Simulation summary

compound	system	method	remark	decadic logarithm of the uptake rate ratio r(Co(0001))/r(SiOCH) at 150 °C	decadic logarithm of the uptake rate ratio r(Co(0001))/r(SiOCH) at 250 °C	decadic logarithm of the uptake rate ratio r(Co(0001))/r(SiOCH) at 350 °C
bare Co(0001) versus methylated amorphous SiO2 (a model of SiOCH), with 2.8 Si-CH3 and 1.4 OH per nm²	initial uptake of bis(ethylcyclopentadienyl)ruthenium after the inhibitor bis(dimethylamino)dimethylsilane (100 Pa; a full layer wherever it stays), precursor at 10 Pa	transition-state theory on rev-vdW-DF2//r2SCAN+rVV10 (no better than guessing on published processes)	this method missed its lab check on sticking probabilities; first steps on ideal surfaces, not a film's selectivity; one patch of a glass that a learned potential made; the slab may have a lower form; this approach missed its lab check on selectivity; uptake on Co(0001) may be too high; uptake on SiOCH may be too high	28.1	21.5	17.3